{"compound": "Zr2O(11-20) surface", "space_group": "P-3m1, #164", "system": "8.2 Å film", "method": "GGA-PBEsol", "work function Φ [eV]": 3.02}